Simulation summary

At the GGA-PBEsol level, monoclinic KTlTeSe4 (Cm) (biaxially strained by +1.6% in the (001) plane) shows a theoretical band gap of 0.43 eV.
In the lab, unstrained MgCu2SiS4 (orthorhombic, Pmn21) shows a band gap of 3.2 eV. According to LDA, orthorhombic MgCu2SiS4 (Pmn2_1) (biaxially strained by -3.6% in the (010) plane) has a theoretical band gap of 1.87 eV.
At the HSE12+SOC level, trigonal In3AlAs2P2 (P3m1) shows a theoretical band gap of 1.42 eV.
As measured, unstrained ZnSnSb2 (chalcopyrite, I-42d) has a band gap of 0.4 eV (298 K). According to LDA, chalcopyrite ZnSnSb2 (biaxially strained by +1.2% in the (001) plane) has a theoretical band gap of 0.00 eV.